Computed values

We ran HSE03 on the (110) surface of Zr3ZnO [Cmcm] (12.9 Å film) and found that its work function is 3.41 eV.
When a slab model of the (100) surface of Pd<sub>7</sub>Cu<sub>5</sub> (t<sub>film</sub> ≈ 7 Å, surface ∥ parent {10-10}_hex, Li replacing the outermost Cu) is calculated with HSE06, the work function is 4.25 eV.
We ran PBEsol on the (110) surface of RhPt<sub>4</sub> [I4/m, No. 87] (t<sub>film</sub> = 13.1 Å) and found that its work function is 5.35 eV.
We ran HSE03 on the (100) surface of Fe2Pd8Sb [C2/m] (13.3 Å film) and found that its work function is 4.27 eV.
When the (10-10) surface of Cr<sub>3</sub>Fe<sub>3</sub>GeAs<sub>2</sub> [P-62m, No. 189] (t<sub>film</sub> = 5.1 Å) is calculated with r2SCAN (remark: doubtful), the work function is 4.20 eV.
We ran r2SCAN on the (100) surface of CrIr<sub>2</sub>Rh [I-4m2, No. 119] (t<sub>film</sub> = 7.5 Å) and found that its work function is 4.98 eV.
When the (001) surface of ZnInGa [C2/m, No. 12] (t<sub>film</sub> = 6.0 Å) is calculated with MVS (remark: doubtful: the run may have ended in a false, metastable or unconverged electronic or spin state), the work function is 4.46 eV.
When the (100) surface of ordered In<sub>0.25</sub>Ga<sub>0.75</sub> [I4/mmm, No. 139] (t<sub>film</sub> = 10.2 Å) is calculated with LDA, the work function is 4.35 eV.
When the (11-20) surface of MgSc<sub>2</sub>Au<sub>4</sub>In [R-3m, No. 166] (t<sub>film</sub> = 11.7 Å) is calculated with r2SCAN+SOC, the work function is 4.04 eV.
When the (001) surface of BaIrP [Cmce, No. 64] (t<sub>film</sub> = 15.4 Å) is calculated with r2SCAN, the work function is 3.90 eV.
When a slab model of the (110) surface of SrCaPtAu (~8 Å thick, outermost Au replaced by Pd) is calculated with r2SCAN (remark: doubtful: the k-mesh, or the interpolation on it, may be too coarse), the work function is 2.85 eV.
When the (100) surface of La<sub>6</sub>AgGa [I4/mmm, No. 139] (t<sub>film</sub> = 13.3 Å) is calculated with PBEsol, the work function is 3.01 eV.